Calculated properties

| Formula | System | Theory | Remark | ΔE_B(Zn 2p) with respect to the pristine-film Zn average [eV] |
|---|---|---|---|---|
| a-InGaZnO4 obtained at a quenching rate of 270 K ps⁻¹ | Zn atom (neighbours O at 1.89, 1.97 and 1.99 Å; H at 1.66 Å; nearest metal Zn at 2.84 Å; 1.66 Å from the defect) at an O vacancy holding one H (charge +1; as H on metal; the missing O was bonded to 2 In and 2 Zn; nearest metals Zn at 1.8 Å, Zn at 1.8 Å, In at 2.6 Å, In at 2.7 Å and Ga at 2.8 Å) | HSE06 ΔSCF on r2SCAN geometries | not checked against measurements; a learned potential made the glass; without the cell's charged background, about 0.2 eV higher per unit of positive charge | -0.17 |